Simulation summary

Compound & System & Theory & Remark & ω_harm (intensity-weighted mean) [1/cm] \\
\hline
hydroxylated (101) face of α-cristobalite SiO2 with 4.9 OH nm⁻² present as single silanols & band of the symmetric C-H stretch of CH3 bonded to Si (2 modes per cell) at the reacting site after the step O-H* + SiMe3(NC4H8) → O-SiMe2(NC4H8)* + CH4, 1.6 nm² surface cell & rev-vdW-DF2 & such values missed their lab check in r2SCAN+rVV10; the product may have lower forms & 2937 \\